DFT results

When hexagonal FeSe (space group P63/mmc) is calculated with LDA, the mean density of states in a window of roughly ±0.2 eV centred on E_F is 1.196 states/eV per atom, the average electron speed at the Fermi level is 2.772 10⁵ m/s, the near-E_F spin polarization is -43.43 % and the highest spin magnetic moment among all atomic sites is 2.070 μB.
When hexagonal GeSb2Te4 (space group R-3m) is calculated with WC, the mean density of states in a window of roughly ±0.2 eV centred on E_F is 0.302 states/eV per atom.
We ran LDA on ordered Zr0.5Ti0.5S2 (space group I-4m2) (remark: doubtful) and found that its mean density of states in a window of roughly ±0.2 eV centred on E_F is 0.141 states/eV per atom.
When B2NSb (space group P3m1) is calculated with LDA, the mean density of states in a window of roughly ±0.2 eV centred on E_F is 0.244 states/eV per atom and the average electron speed at the Fermi level is 4.241 10⁵ m/s.
When hafnium nitride (HfN) (space group P6_3/mmc) is calculated with PBE, the mean density of states in a window of roughly ±0.2 eV centred on E_F is 0.254 states/eV per atom.
When GeAlAsSe (space group P4/mmm) is calculated with PBEsol, the mean density of states in a window of roughly ±0.2 eV centred on E_F is 0.201 states/eV per atom and the average electron speed at the Fermi level is 9.101 10⁵ m/s.
We ran WC on ordered W0.5Mo0.5 (space group Cmme) (under biaxial strain of +1% in the (010) plane) and found that its mean density of states in a window of roughly ±0.2 eV centred on E_F is 0.568 states/eV per atom and its average electron speed at the Fermi level is 7.120 10⁵ m/s.
When MoVP2F2 (space group P-6m2) is calculated with LDA+U, the mean density of states in a window of roughly ±0.2 eV centred on E_F is 0.978 states/eV per atom, the near-E_F spin polarization is 5.16 % and the highest spin magnetic moment among all atomic sites is 0.107 μB.
When a 2D slab of Sn4SSeTe2 (at the lattice parameters of Ge4SSeTe2) is calculated with rev-vdW-DF2, the mean density of states in a window of roughly ±0.2 eV centred on E_F is 0.143 states/eV per atom.
We ran PBE on lithium zinc boride (LiZn3B) (space group P6/mmm) (under an applied pressure of 9 GPa) (remark: doubtful) and found that its mean density of states in a window of roughly ±0.2 eV centred on E_F is 0.228 states/eV per atom.
We ran PBEsol on potassium titanium zirconium oxide (KTiZr2O6) (space group Amm2) and found that its mean density of states in a window of roughly ±0.2 eV centred on E_F is 0.454 states/eV per atom, its near-E_F spin polarization is 99.98 % and its highest spin magnetic moment among all atomic sites is 0.852 μB.
We ran PBEsol on LaTi2RuO6 (space group Cm) and found that its mean density of states in a window of roughly ±0.2 eV centred on E_F is 0.238 states/eV per atom, its near-E_F spin polarization is -99.51 % and its highest spin magnetic moment among all atomic sites is 2.518 μB.
We ran revTPSS on the Li-Ag compound LiAg2 (space group P2/m) and found that its mean density of states in a window of roughly ±0.2 eV centred on E_F is 0.247 states/eV per atom.
We ran PBEsol on iron palladium boride (FePdB2) (space group Amm2) (under biaxial strain of +2.4% in the (001) plane) and found that its mean density of states in a window of roughly ±0.2 eV centred on E_F is 0.407 states/eV per atom, its average electron speed at the Fermi level is 3.388 10⁵ m/s, its near-E_F spin polarization is -16.58 % and its highest spin magnetic moment among all atomic sites is 1.491 μB.
When LuScPCl (space group R3m) is calculated with PBE, the mean density of states in a window of roughly ±0.2 eV centred on E_F is 0.397 states/eV per atom and the average electron speed at the Fermi level is 4.291 10⁵ m/s.
We ran PBE+D3 on Ca2Cd2O3S (space group P4/mmm) (remark: doubtful) and found that its mean density of states in a window of roughly ±0.2 eV centred on E_F is 0.011 states/eV per atom.
We ran PBEsol on the Ru-Co-Ni compound RuCoNi (space group P2_1/m) (under biaxial strain of +1% in the (100) plane) and found that its mean density of states in a window of roughly ±0.2 eV centred on E_F is 1.443 states/eV per atom, its near-E_F spin polarization is -16.63 %, its highest spin magnetic moment among all atomic sites is 1.125 μB, its energy difference ΔE with respect to the unstrained lattice is 3.383 meV/atom and its mean in-plane normal stress in the tension-positive convention is 4.705 GPa.
We ran PBEsol on lithium iron oxide (LiFeO2) (space group R3m) (remark: not the ground state) and found that its mean density of states in a window of roughly ±0.2 eV centred on E_F is 0.744 states/eV per atom, its average electron speed at the Fermi level is 1.430 10⁵ m/s, its near-E_F spin polarization is 14.28 % and its highest spin magnetic moment among all atomic sites is 3.806 μB. In experiments on LiFeO2 (tetragonal, I41/amd), the ordered moment is 4.5 μB (for Fe, 77 K).
When vanadium niobium oxide (VNbO4) (space group P-4m2) (under an applied pressure of 4 GPa) is calculated with PBE, the mean density of states in a window of roughly ±0.2 eV centred on E_F is 0.285 states/eV per atom, the near-E_F spin polarization is 82.71 % and the highest spin magnetic moment among all atomic sites is 1.726 μB.
We ran PBE on ordered Ga0.5Al0.5 (space group Pm-3m) and found that its mean density of states in a window of roughly ±0.2 eV centred on E_F is 0.404 states/eV per atom and its average electron speed at the Fermi level is 16.02 10⁵ m/s.
We ran LDA on WTiTe4 (space group Cm) and found that its mean density of states in a window of roughly ±0.2 eV centred on E_F is 0.662 states/eV per atom.
When manganese platinum telluride (MnPtTe2) (space group Imm2) is calculated with PBEsol, the mean density of states in a window of roughly ±0.2 eV centred on E_F is 0.596 states/eV per atom, the near-E_F spin polarization is -7.52 % and the highest spin magnetic moment among all atomic sites is 3.412 μB.
We ran PBEsol on TiTaGeSi3 (space group C2) (under an applied pressure of 1.5 GPa) and found that its mean density of states in a window of roughly ±0.2 eV centred on E_F is 0.256 states/eV per atom.
We ran LAK on NiAs-type MoN (space group P63/mmc) (-4.5% uniaxial strain along [1-100]) and found that its mean density of states in a window of roughly ±0.2 eV centred on E_F is 0.477 states/eV per atom and its average electron speed at the Fermi level is 6.865 10⁵ m/s.